First-principles data

monoclinic NaSrCaGeN₃ [#12]
functional: r²SCAN
magnetic moment: 0.00 μB per atom